Formula	Case	Functional	Remark	Initial-state part of the Ga 2p shift (relative to the perfect crystal) [eV]	Final-state (screening) part of the Ga 2p shift (relative to the perfect crystal) [eV]
zincblende GaAs	O interstitial defect, charge 0, atom: Ga with 1 O at 1.83 Å and 3 As at 2.42 to 2.43 Å, 1.8 Å from the defect	r2SCAN ΔSCF	such values missed their lab check, which had only other elements; one k-point can split like atoms by about 0.3 eV	-0.40	0.19